First-principles data

formula  space group  case  method  remark  result
splitting of a free SnF4(CO) molecule into neutral SnF3(CO) and F fragments  -  -  r2SCAN-D4//ωB97X-D3(BJ)  not checked against measurements  bond strength (BDE, 0 K) 4.62 eV
RhSi  P213  Si vacancy  r²SCAN  -  relaxation volume in a 128-site supercell -2.1 Å³
the aqueous oxidation of the Ge-Ge bond of GeH(GeH3)F-GeH3 (a cluster model of germanium) by HO2⁻  -  3 further explicit waters, etchant at 1 mol/L, multistep oxidation  ωB97M-V/SMD//B3LYP-D4  this method missed its lab check; no saddle was found, so a constrained structure stands in for it; in ωB97M-V/SMD it lies below a neighboring minimum, so is no barrier from that side  first transition-state free energy referenced to the reactants at infinite separation (germanium–oxygen bond formation, 25 °C) 16.3 kJ/mol
α-cristobalite SiO2(101) with 4.9 Cl per nm²  -  etch step (*O)3SiCl + HF(g) + H2O(g) → (*O)3SiF + HCl(g) + H2O(g) (HF replacing Cl, with H2O as the proton's relay), 1.63 nm² cell  transition-state theory on r2SCAN+rVV10  this method missed its lab check on barriers; a higher saddle may lie on the way  log10 of the rate constant in s⁻¹ for passage from the adsorbed state through the TS at 25 °C -2.7; log10 of the rate constant in s⁻¹ for passage from the adsorbed state through the TS at 250 °C 2.7; log10 of the rate constant in s⁻¹ for passage from the adsorbed state through the TS at 600 °C 5.6
amorphous phase of InGaZnO4 (3 K/ps quench)  -  24 In atoms, defect-free quenched configuration #1  r²SCAN  not checked against measurements; a learned potential made the glass  initial-state ΔBE(In 1s), avg. of the 11 atoms bonded to 5 O vs. avg. of all In 0.09 eV; initial-state ΔBE(In 1s), avg. of the 12 atoms bonded to 6 O vs. avg. of all In -0.14 eV
C at the Σ7 (21-30)[0001] symmetric tilt grain boundary in hcp Ru  -  interstitial solute, N/A = 3.28 nm⁻²  r²SCAN  -  minimum C-Ru distance 1.96 Å; C solute Bader net charge -0.87 e; additional expansion perpendicular to the boundary plane vs. the clean boundary 0.15 Å
hydroxyl-terminated α-Al2O3(0001), 15.3 bridging OH per nm²  -  reaction O-H* + O-Hf(OH)3* → (O)2Hf(OH)2* + H2O (condensation; following O-H* + HfCl4 → O-HfCl3* + HCl and then O-HfCl3* + H2O → O-HfCl2(OH)* + HCl and then O-HfCl2(OH)* + H2O → O-HfCl(OH)2* + HCl and then O-HfCl(OH)2* + H2O → O-Hf(OH)3* + HCl; the grafted Hf is bonded to one O and two OH of the surface), periodic surface cell, 1.37 nm²  HSE06-D3(BJ)//r2SCAN+rVV10  not checked against measurements  activation barrier 0.66 eV; reverse barrier from the adsorbed products 0.37 eV; Ea,overall incl. desorption (largest energy increase from any state to a later one) 1.62 eV
Rh2Si  Pnma  random distribution of silicon vacancies, Si-site fraction 19%, overall site fraction 6.2/100, no phonons, direction-averaged  LDA + Kubo-Greenwood on PBEsol geometries  not checked against measurements; may be somewhat high, as the method gives the perfect crystal a resistivity too; the perfect host distorts too  ρ_res 85.5 micro-ohm cm; residual resistivity per unit defect concentration 14 μΩ cm per % of sites
Cr on Se's site in free-standing monolayer 2H-WSe2  -  -  r2SCAN+rVV10  -  lowest-energy charge state for a mid-gap Fermi level 0.00 e
aqueous-phase reaction of two molecules of HF with the low-k SiCOH model cluster Si(CH3)(OH)2–OSiH3 that breaks the Si–O bond  -  3 more waters included explicitly, 1 mol dm⁻³ etchant with its components already associated, proceeds associatively  PBE0-D3(BJ)/SMD//B3LYP-D4  this method missed its lab check  effective activation Gibbs energy at 25 °C (maximum rise above the lowest preceding minimum, reactants included) 72.2 kJ/mol; log10 of the Eyring rate constant per bond (s⁻¹) at 25 °C and 1 M preassociated etchant 0.1
2H-molybdenum disulfide  -  ruthenium dopant on a molybdenum site (RuMo)  r2SCAN+rVV10 with HSE06 band edges  such peaks were too low in GaN  emission maximum assuming radiative electron capture by a center of charge +1 0.77 eV
gas-phase dissociation Al(C5Me5)Me → Al(C5Me5) + CH3  -  -  r2SCAN-D4//ωB97X-D3(BJ)  not checked against measurements  bond strength (BDE, 0 K) 1.17 eV
hydroxylated hexagonal La2O3(0001), with 10.0 OH per nm²  -  reaction HfCl4 → HfCl3* + Cl*, 1.20 nm² cell  rev-vdW-DF2//r2SCAN+rVV10  not checked against measurements; other bonds change too; the slab has a lower form; the surface has many forms, and lower ones may exist  reaction energy from the separated reactants to the adsorbed products -3.65 eV
clean W(110) surface  -  (cyclopentadienyl)tris(dimethylamido)hafnium adsorbed on a full inhibitor layer of butylamine (bound by BuNH2 → C4H10N* + ½ H2; 6.1 per nm²), 1.48 nm² surface unit cell, gas-phase pressure of 10 Pa  transition-state theory on r2SCAN+rVV10  not checked against measurements; with estimated vibrations  base-10 logarithm of the equilibrium fractional coverage of the intact adsorbate at 250 °C, without reactions -10.2
the reaction CHNH2* → CNH2* + H* on Co/Si-terminated CoSi(100)  -  -  optB88-vdW//rev-vdW-DF2  the same calculation in rev-vdW-DF2 missed its lab check  activation energy from the adsorbed reactant 0.93 eV
aqueous complexation reaction [Fe(H2O)6]2+ + C3H4N2 = [Fe(C3H4N2)(H2O)5]2+ + H2O  -  ligand, in any protonation state: pyrazole  r2SCAN-D4/SMD//B3LYP-D4 with no outer waters  the same calculation in ωB97M-V/SMD missed its lab check; the method's mean absolute error on like measurements is 8.8 log units  common logarithm of the equilibrium binding constant at 25 °C 1.7